DFT results

BeO4Y2 [No. 62] | DD-r2SCANH with spin-orbit coupling | offset of the lowest direct gap above the band gap computed with DD-r²SCANH: 0.00 eV